HSE06 gives La-site As (As_La) in a-La40O60 (arithmetic mean over sites) (remark: this method failed its lab check; a learned potential made the glass) a charge-state transition level (2+/0) referenced to the VBM of 2.27 eV and a charge-state transition level (2+/0) under the CBM of 2.47 eV.